First-principles data

Crystal, System, Functional, Remark, Result
"breaking of the Al-O bond in a cluster model of Al2O3, AlCl2(H2O)-OAl(OH)2(H2O), on reaction with HCl in the aqueous phase", "1 M pre-complexed etchant, +3 explicit H2O, new metal-ligand bond forms first", ωB97M-V/SMD//B3LYP-D4, "this method missed its lab check; includes the metal's uptake of water; the metal may hold too few waters; forms with a further bridge, which can be much lower, were left out", "electronic energy of the entrance-channel complex relative to the separated-reactant asymptote -127.9 kJ/mol; TS1 electronic energy relative to infinitely separated reactants (Al-Cl bond forming, H transferring) -92.2 kJ/mol; Eel(intermediate) − Eel(separated reactants) with the bond intact and a new non-H2O ligand on the metal -112.0 kJ/mol; electronic energy of TS2 (Al-O bond cleavage) relative to the separated reactants -65.4 kJ/mol; ΔEel(separated reactants → product complex) -88.5 kJ/mol"
Ti-O bond scission in Ti(OH)3-OSi(OH)3 (Ti silicate cluster model) by aqueous HF in the presence of H3O⁺, "1 M pre-complexed etchant, +3 explicit H2O, new metal-ligand bond forms first", ωB97M-V/SMD//B3LYP-D4, "this method missed its lab check; includes the metal's uptake of water; the metal may hold too few waters; forms with a further bridge, which can be much lower, were left out", "electronic energy of the entrance-channel complex relative to the separated-reactant asymptote -117.5 kJ/mol; ΔEel(INT1, bond intact, new non-aqua ligand on the metal) vs. separated reactants -158.8 kJ/mol; Eel(INT2) − Eel(separated reactants) with the bond intact and a new non-H2O ligand on the metal -136.7 kJ/mol; ΔEel of the Ti–O bond-breaking transition state TS3 vs. separated reactants -118.3 kJ/mol; ΔEel(separated reactants → product complex) -130.5 kJ/mol"
Si-C bond cleavage of the SiF3-CH2F cluster by molecular HF in aqueous solution (pristine or plasma-exposed low-k film model), "with 3 extra explicit water molecules and 1 M etchant, via an associative route", ωB97M-V/SMD//B3LYP-D4, this method missed its lab check, "electronic energy of the entrance-channel complex relative to the separated-reactant asymptote -23.3 kJ/mol; electronic energy of the first transition state relative to the separated reactants (Si-F forms, Si-O forms and H transfer) 3.7 kJ/mol; electronic energy of INT (adduct) relative to infinitely separated reactants -47.5 kJ/mol; electronic energy of the second transition state (Si–C bond breaking with hydrogen transfer) with respect to the isolated reactants 57.4 kJ/mol; ΔEel(separated reactants → product complex) -169.1 kJ/mol"
the aqueous cleavage of the Si-O bond of Si(OH)3-OSO2OH (a cluster model of SiO2 in sulfuric acid) by OH⁻ with N(CH3)4⁺, "3 further explicit waters, etchant at 1 mol/L, its parts already together, associative path", ωB97M-V/SMD//B3LYP-D4, this method missed its lab check, electronic energy of the entrance-channel complex relative to the separated-reactant asymptote -219.3 kJ/mol; TS1 electronic energy relative to the free reactants (Si-O bond forms) -186.0 kJ/mol; electronic energy of INT (adduct) relative to infinitely separated reactants -205.2 kJ/mol; ΔEel(separated reactants → product complex) -231.5 kJ/mol
Si-Si bond scission of the silicon model cluster SiH3-SiH3 by F⁻ in water, "with 6 extra explicit water molecules and 1 M etchant, via an associative route", ωB97M-V/SMD//B3LYP-D4, this method missed its lab check, "electronic energy of the entrance-channel complex relative to the separated-reactant asymptote -18.1 kJ/mol; TS1 electronic energy relative to the free reactants (Si-F bond forms) 12.8 kJ/mol; Eel(INT1, adduct) − Eel(separated reactants) 2.9 kJ/mol; INT2 electronic energy relative to infinitely separated reactants (bond broken, new substituent on the central atom) 39.6 kJ/mol; electronic reaction energy from the separated reactants to the third intermediate, bond broken, new group on the center 33.3 kJ/mol; electronic energy ΔE of transition state 4 (H transfer) with respect to the free reactants 44.3 kJ/mol"
the aqueous cleavage of the Si-Si bond of Si(SiH3)(OH)2-SiH3 (a cluster model of silicon) by HF, "6 further explicit waters, etchant at 1 mol/L, associative path", ωB97M-V/SMD//B3LYP-D4, this method missed its lab check, "electronic energy of the entrance-channel complex relative to the separated-reactant asymptote -53.9 kJ/mol; TS1 electronic energy relative to the free reactants (Si-F bond forms) -16.2 kJ/mol; Eel(INT1, adduct) − Eel(separated reactants) -27.7 kJ/mol; INT2 electronic energy relative to infinitely separated reactants (bond broken, new substituent on the central atom) -18.3 kJ/mol; ΔEel of the H-transfer transition state TS3 vs. separated reactants -11.7 kJ/mol; ΔEel(separated reactants → product complex) -169.8 kJ/mol"
"wet-etch cleavage of the B–N linkage in B(NH2)2–NHB(NH2)2 by OH⁻ in aqueous solution, a cluster model for boron nitride", "with 3 extra explicit water molecules and 1 M etchant, via an associative route", ωB97M-V/SMD//B3LYP-D4, this method missed its lab check, "electronic energy of the entrance-channel complex relative to the separated-reactant asymptote -41.3 kJ/mol; TS1 electronic energy relative to the free reactants (B-O bond forms) 20.0 kJ/mol; Eel(INT1, adduct) − Eel(separated reactants) -21.7 kJ/mol; Eel(TS2, H transfer) − Eel(separated reactants) 6.8 kJ/mol; INT2 (adduct) electronic energy relative to infinitely separated reactants -16.8 kJ/mol; ΔEel of the B–N bond-breaking transition state TS3 vs. separated reactants -1.8 kJ/mol"
Si–O bond cleavage in Si(OH)2F-OSi(OH)3 (a cluster model of SiO2) by F⁻ in aqueous solution, "etchant 1 mol dm⁻³, 1 additional explicit solvent water, associative mechanism", ωB97M-V/SMD//B3LYP-D4, "this method missed its lab check; with so few waters the separated reactants lie too high, so the etchant seems too reactive", electronic energy of the entrance-channel complex relative to the separated-reactant asymptote -97.8 kJ/mol; TS1 electronic energy relative to the free reactants (Si-F bond forms) -90.1 kJ/mol; electronic energy of INT (adduct) relative to infinitely separated reactants -114.5 kJ/mol; electronic energy of TS2 (Si-O bond cleavage) relative to the separated reactants -40.8 kJ/mol; ΔEel(separated reactants → product complex) -110.4 kJ/mol
the aqueous oxidation of the Ga-N bond of GaCl2(H2O)-NH2 (a cluster model of GaN) by Br2, "3 further explicit waters, etchant at 1 mol/L, multistep oxidation", ωB97M-V/SMD//B3LYP-D4, this method missed its lab check; includes the metal's uptake of water; the metal may hold too few waters, "electronic energy of the entrance-channel complex relative to the separated-reactant asymptote -36.5 kJ/mol; electronic energy of the first intermediate relative to the separated reactants (with the bond whole and no new group other than water on the metal) -24.3 kJ/mol; electronic energy of the second intermediate relative to the separated reactants (with the bond whole and no new group other than water on the metal after the oxidant has split) -50.8 kJ/mol; Eel(TS3, Ga–Br forming) − Eel(separated reactants) -33.5 kJ/mol; electronic energy of the third intermediate relative to the separated reactants (with the bond whole and a new group other than water on the metal after the oxidant has split) -37.8 kJ/mol; ΔEel(separated reactants → product complex) -43.5 kJ/mol"
H2O-mediated scission of the Si-N bond in Si(NH2)2-NH of the Si(NH2)2NH(SiH2NH)3 ring (Si3N4 cluster model) in aqueous solution, "microsolvated by 3 additional waters, in pure water, associative channel", ωB97M-V/SMD//B3LYP-D4, this method missed its lab check, "electronic energy of the entrance-channel complex relative to the separated-reactant asymptote -42.3 kJ/mol; TS1 electronic energy relative to the free reactants (Si-O bond forms) 30.0 kJ/mol; Eel(INT1, adduct) − Eel(separated reactants) -72.1 kJ/mol; Eel(TS2, H transfer) − Eel(separated reactants) -13.0 kJ/mol; INT2 (adduct) electronic energy relative to infinitely separated reactants -21.8 kJ/mol; ΔEel of the H-transfer transition state TS3 vs. separated reactants -14.1 kJ/mol"
aqueous cleavage of the Si-H bond of Si(OSiH3)2(SiH3)-H (a cluster model of silicon's native oxide) by acid hydrolysis with H3O⁺, "3 additional explicit water molecules, 1 M etchant, direct pathway without adduct formation", ωB97M-V/SMD//B3LYP-D4, "this method missed its lab check; probably too high, as the hydronium must stay beside the bond", "electronic energy of the entrance-channel complex relative to the separated-reactant asymptote -27.7 kJ/mol; electronic energy of the transition state relative to the separated reactants, Si-O forms, Si-H breaks and 3 H transfers 64.9 kJ/mol; ΔEel(separated reactants → product complex) -91.8 kJ/mol"
HF2⁻-induced Si–O scission of Si(OH)3-OSi(NH2)3 (SiON cluster model) in water, "with 3 extra explicit water molecules and 1 M etchant, via an associative route", ωB97M-V/SMD//B3LYP-D4, this method missed its lab check, electronic energy of the entrance-channel complex relative to the separated-reactant asymptote -89.0 kJ/mol; TS1 electronic energy relative to the free reactants (Si-F bond forms) -48.5 kJ/mol; electronic energy of INT (adduct) relative to infinitely separated reactants -73.0 kJ/mol; electronic energy of TS2 (Si-O bond cleavage) relative to the separated reactants -49.2 kJ/mol; ΔEel(separated reactants → product complex) -64.0 kJ/mol